[DFT (r2SCAN)] germanium [No. 227], B interstitial at the 30° Shockley partial dislocation, Burgers vector 1/6⟨112⟩, line along ⟨110⟩, glide plane (111), core structure: glide set, with its core atoms paired along the line, one defect per 16.1 Å of line: distance between boron and its closest atom in the bulk, charge +1 = 1.93 Å, Löwdin atomic charge on B in the bulk (q = +1) = -0.41 e